HSE06 + spin-orbit coupling gives In0.125Al0.625Ga0.25N/GaN on GaN(0001) an electron barrier from the first layer into the second of -0.333 eV, a computed first layer's gap of 3.82 eV and a computed second layer's gap of 3.22 eV.

HSE06 + spin-orbit coupling predicts that the AlGaAs (12.5% Al)–GaAsP (87.5% P) heterointerface, (001) orientation, at the in-plane lattice constant of GaAs has an electron barrier from the first layer into the second of 0.0135 eV, a hole barrier from the first layer into the second of 0.162 eV, a computed first layer's gap of 1.44 eV and a computed second layer's gap of 1.61 eV.

HSE06 + spin-orbit coupling predicts that the InGaAs (81.25% In)–In0.4375Al0.1875Ga0.375As heterointerface, (001) orientation, at the in-plane lattice constant of InP has an electron barrier from the first layer into the second of 0.323 eV, a hole barrier from the first layer into the second of 0.173 eV, a computed first layer's gap of 0.421 eV and a computed second layer's gap of 0.918 eV.

HSE06 + spin-orbit coupling gives the InGaAs (75% In)–In0.5Ga0.5As0.8125P0.1875 heterointerface, (001) orientation, at the in-plane lattice constant of In0.5Al0.5As an electron barrier from the first layer into the second of 0.239 eV, a hole barrier from the first layer into the second of 0.118 eV, a computed first layer's gap of 0.450 eV and a computed second layer's gap of 0.808 eV.